DFT-PBE run on B4 In1 Ta1 in Pmmm finished: minimum optical phonon frequency ω_min at the Γ point (imaginary modes negative) = 51.78 cm⁻¹